Simulation summary

With r²SCAN, we obtain for C4La3Mg (space group C2/m, #12) an unscreened Drude plasma frequency ħω_p of 3.20 eV, a lowest bare plasma energy over all polarisations of 2.99 eV, a lowest plasmon frequency of 12.78 eV, a solar-weighted absorptance of an optically thick sample of 50 %, a fraction of daylight transmitted by a 10-nm-thick film of 37 % and a bandwidth of hyperbolic dispersion of 0.00 eV.
Calculations on TiNbSb (space group Pnma) with r²SCAN yield an unscreened Drude plasma frequency ħω_p of 2.78 eV, a lowest bare plasma energy over all polarisations of 2.44 eV, a lowest plasmon frequency of 18.84 eV, a solar-weighted absorptance of an optically thick sample of 43 %, a fraction of daylight transmitted by a 10-nm-thick film of 22 % and a bandwidth of hyperbolic dispersion of 0.00 eV.
Calculations on C2NaNiO6 (space group R-3, #148) with r2SCAN+U yield an unscreened Drude plasma frequency ħω_p of 1.57 eV, a lowest bare plasma energy over all polarisations of 0.12 eV, a lowest plasmon frequency of 1.06 eV, a transparency bandwidth above the plasmon resonance of 0.00 eV, a solar-weighted absorptance of an optically thick sample of 86 % and a fraction of daylight transmitted by a 10-nm-thick film of 90 %.
With r²SCAN, we obtain for Au9Mg3Y2 (space group C222, #21) an unscreened Drude plasma frequency ħω_p of 4.50 eV, a lowest bare plasma energy over all polarisations of 4.28 eV, a quasi-static Q_LSPR (−ε1/ε2) at 633 nm of 0.37, a solar-weighted absorptance of an optically thick sample of 34 %, a fraction of daylight transmitted by a 10-nm-thick film of 26 % and a bandwidth of hyperbolic dispersion of 0.00 eV.